* PtNb<sub>2</sub> [I4/mcm]: HSE06 N(E) within ~0.2 eV of E<sub>F</sub> 0.632 states/eV per atom
* CaSrCsO<sub>6</sub>Cl [R3]: HSE06 m<sub>e</sub>* 0.66 m₀
* Na<sub>3</sub>TeF [Pm-3m], under biaxial strain of +1.5% in the (001) plane: r2SCAN V/N 21 A^3/atom
* K3AsP2 [C2/c]: LDA (remark: doubtful) orientationally averaged effective hole mass (harmonic average) 2.536 m₀
* m-HfO<sub>2</sub>, under biaxial strain of -2.25% in the (001) plane: PBEsol total (electronic + ionic) dielectric constant 17 [measured: unstrained HfO2 (monoclinic, P21/c): static permittivity 18 (298 K, approximate)]
* ordered In<sub>0.75</sub>Ga<sub>0.25</sub>Te, freestanding sheet, uniaxial ε = -0.75% along the shortest lattice translation: PBEsol calculated E<sub>g</sub>^dir 1.474 eV
* C7H8O2Te [P-1], +1.5% uniaxial strain along [010]: LDA calculated E<sub>g</sub>^dir 2.068 eV
* K2TeBr4I2 [C2/m]: HSE06 V/N 39 A^3/atom
* P [R-3m], initial structure: C2/m: LDA N(E) within ~0.2 eV of E<sub>F</sub> 0.147 states/eV per atom
* NbSe [P-6m2], using the NbS cell parameters: LDA (VWN) N(E) within ~0.2 eV of E<sub>F</sub> 0.561 states/eV per atom, Fermi velocity averaged over the Fermi surface 5.771 10⁵ m/s
* W<sub>3</sub>HfN<sub>4</sub> [C2/m]: PBEsol N(E) within ~0.2 eV of E<sub>F</sub> 0.381 states/eV per atom
* CoPtPd5 [R3m]: MACE-MPA-0 (machine-learned potential) K<sub>0</sub> 172 GPa
* Al<sub>4</sub>Ga<sub>2</sub>P<sub>5</sub>As [P3m1], -4.5% (0001) biaxial strain, out-of-plane dimension fixed: r2SCAN+D3(BJ) calculated E<sub>g</sub>^dir 2.397 eV
* NbAl<sub>2</sub>B<sub>4</sub> [Immm]: PET-MAD-S 1.6 (machine-learned potential) K<sub>0</sub> 202 GPa
* InSO3H [P-1, #2]: optB86b-vdW (remark: doubtful) orientationally averaged effective hole mass (harmonic average) 1.870 m₀
* pyrite-type PtN<sub>2</sub>, under biaxial strain of +1.6% in the (001) plane: WC orientationally averaged effective hole mass (harmonic average) 0.238 m₀
* Hf6InGaN [P3m1]: r2SCAN N(E) within ~0.2 eV of E<sub>F</sub> 0.823 states/eV per atom
* MoNb<sub>6</sub> [R-3]: GFN1-xTB (tight binding) lowest ω<sub>opt</sub>(Γ) (< 0 if imaginary) 87.53 cm⁻¹
* NiCo<sub>2</sub>HfSi<sub>5</sub> [P3m1]: r2SCAN cell parameter a 3.845 angstrom, cell parameter along the c axis 9.695 angstrom, calculated density 6.628 g/cm3, ⟨d<sub>NN</sub>⟩ 2.310 angstrom
* LiNaFr<sub>2</sub>Se<sub>2</sub> [P-4m2], uniaxial strain ∥ [100]: +3%: HSE06+BSE median energy of optical transitions 4.928 eV
* Sn<sub>2</sub>Pt<sub>2</sub>Mg<sub>3</sub> [R-3m]: r2SCAN N(E) within ~0.2 eV of E<sub>F</sub> 0.257 states/eV per atom, c<sub>11</sub> 161.7 GPa, c<sub>12</sub> 129.3 GPa, c<sub>13</sub> 57.48 GPa, c<sub>33</sub> 107.8 GPa, c<sub>44</sub> 21.73 GPa
* GaYBr<sub>6</sub> [Fm-3m]: LDA (remark: doubtful) orientationally averaged effective hole mass (harmonic average) 1.091 m₀
* CoCu3Al3 [R3m]: r2SCAN+rVV10 N(E) within ~0.2 eV of E<sub>F</sub> 0.428 states/eV per atom, spin polarisation in the vicinity of the Fermi level -35.19 %, maximum local spin moment 1.143 μ_B
* Fe<sub>2</sub>B [I4/mcm], under biaxial strain of -1.2% in the (001) plane: TM calculated bandgap energy 0.0 eV [measured: unstrained Fe2B (I4/mcm): band gap 0 eV (a metal, no gap)]